First-principles data

With r2SCAN meta-GGA, we obtain for BaSrAsSbO6 (Cm) a theoretical density of 5.970 g cm⁻³, a ⟨d_NN⟩ of 2.038 angstrom, an a-axis length of 10.14 angstrom, a lattice constant b of 5.744 angstrom, a lattice parameter c of 5.913 angstrom and a β (conventional cell) of 123.3 °.
With DFT-LDA, we obtain for Pt5Ag3 (R-3m) (remark: doubtful: it includes the strain energy of another functional's geometry) a formation enthalpy of 0.00 eV/atom.
With PET-OMat-S (machine-learned potential), we obtain for A15 Nb3Au (ε_biax = -1.5% in the (111) plane) a lowest optical phonon frequency at Γ (imaginary shown as negative) of 68.29 cm⁻¹.
Calculations on Sc2S2BrI (Pmm2) with r2SCAN+D3(BJ) yield an a-axis length of 3.826 angstrom, a lattice constant b of 5.076 angstrom, a lattice parameter c of 8.476 angstrom, a theoretical density of 3.640 g cm⁻³ and a ⟨d_NN⟩ of 2.625 angstrom.
Calculations on Sr2Au2MgO2Se2 (I4/mmm) with AM05+U (remark: doubtful: the gap is so narrow that the bands may be crossed or inverted) yield a computed minimum direct energy gap of 0.066 eV.
Calculations on HfCoZn (Cmcm) (ε_[100] = +1.5%, uniaxial) with DFT (PBEsol) yield a V/N of 14.6 Å3/atom.
With DFT (PBEsol), we obtain for GaNbO4 (P2_12_12) a computed minimum direct energy gap of 2.336 eV.
With PET-MAD-S 1.6 (machine-learned potential), we obtain for Ga4AlN2As3 (R3m) (using the Ga4AlN2P3 cell parameters) (remark: without LO-TO splitting) a highest optical phonon frequency at Γ of 760 cm⁻¹.
With HSE06 hybrid DFT, we obtain for ordered Hg0.25Mg0.75Te (Amm2) (ε_[001] = -2%, uniaxial) a computed minimum direct energy gap of 1.718 eV.
With HSEsol, we obtain for SrIrZn (P-6m2) a computed energy band gap of 0.00 eV.
With MACE-MPA-0 (machine-learned potential), we obtain for SrInSnH (P3m1) a V/N of 24.2 Å3/atom.
With DFT (PBEsol), we obtain for CsRbKAt3 (C2/m) a harmonic average of the effective mass of holes over crystal directions of 0.875 m_e, a polycrystalline shear modulus in the Voigt-Reuss-Hill approximation of 4.53 GPa, a Hill Young's modulus E_H of 11.80 GPa, a frequency of the highest optical mode at Γ in the computed cell of 104.5 cm⁻¹, a ΔE_mix vs. P-3m1 CsK2At3 and P-3m1 CsRb2At3 of 1.591 meV/atom and a Poisson's ratio from the Hill-averaged bulk and shear moduli of 0.301.